Simulation summary

| Crystal | Symmetry | System | Method | Remark | Work function Φ [eV] |
|---|---|---|---|---|---|
| Hf2CBi | P6_3/mmc | (11-20) surface, 3.4 Å thick film | HSE06 | - | 4.3 |
| pyrite-type GeN2 | Pa-3 | (110) surface, 9.9 Å thick film | WC | - | 5.0 |
| Y3Pt2Ni | P21/m | (100) surface, 10.9 Å film | HISS | - | 3.0 |
| CuIn2AsTe2 | I-4m2 | (100) surface, 6.5 Å thick film | GAM | doubtful | 4.3 |
| Ba-Ca-Pt-Ga compound BaCaPt2Ga2 | P-3m1 | (11-20) surface, 4.4 Å thick film | PBEsol | - | 3.1 |
| Au-Cu-In compound Au3CuIn | - | (100) thin film, slab thickness of about 8 Å, indexed in the ordered cell, In atoms nearest the surface replaced with Ag | PBEsol | - | 4.9 |
| Ru6Pt | R-3m | (11-20) surface, 4.0 Å film | PBEsol | - | 4.7 |
| L12 TaRh3 | - | (111) surface, 13.3 Å thick film | r2SCAN | - | 5.0 |
| Sr-Au-Ga-Sn compound SrAuGa2Sn | Imm2 | (100) surface, 6.5 Å thick film | mBEEF | - | 4.0 |
| Ba-Ni-Cu compound BaNiCu2 | R-3m | (11-20) surface, 4.2 Å thick film | HSE06 | - | 3.3 |
| MnCo4Ge6 | I-42m | (001) surface, 12.8 Å film | HISS | doubtful | 5.5 |
| Ru-Rh-Al compound RuRhAl2 | Fm-3m | (110) surface, 4.2 Å thick film | LDA | - | 5.0 |
| Ti-Pt-Ga compound TiPtGa | P6_3/mmc | (11-20) surface, 4.4 Å thick film | PBEsol | - | 4.8 |
| Sc-Rh compound Sc3Rh | Pnma | (100) surface, 9.8 Å thick film | r2SCAN | - | 3.3 |
| Ti2Fe | I4/mmm | (110) surface, 8.3 Å film | HSE06 | - | 4.2 |
| Rh-Pt-Al compound RhPt2Al3 | - | (110) thin film, ~8 Å thick | vdW-DF3-opt2 | - | 5.1 |
| Hf2ZrNbN3 (hafnium zirconium niobium nitride) | R3m | (11-20) surface, 7.9 Å thick film | r2SCAN+rVV10+SOC | - | 3.5 |
| Mg-Y-Pd-Al compound Mg2YPd4Al | R-3m | (11-20) surface, 6.8 Å thick film | HISS | - | 3.9 |
| TaW2MoN4 (tantalum tungsten molybdenum nitride) | P-6m2 | (11-20) surface, 4.3 Å thick film | AM05 | - | 3.7 |
| In2GeSTe2 | I4mm | (110) surface, 5.9 Å thick film | HSE06 | doubtful | 4.0 |
| Ni-Ag-Cu-Al compound NiAgCu2Al6 | Cm | (010) surface, 4.1 Å thick film | PBEsol | - | 4.6 |
| AgCu9 | Cmmm | (100) surface, 5.5 Å film | r2SCAN | doubtful: the k-mesh, or the interpolation on it, may be too coarse | 4.5 |
| Ir4Pt5 | I4/mmm | (110) surface, 11.7 Å film | v2-sregTM | - | 5.7 |
| Ni-Bi compound NiBi4 | P4/nbm | (100) surface, 9.7 Å thick film | v2-sregTM | - | 3.7 |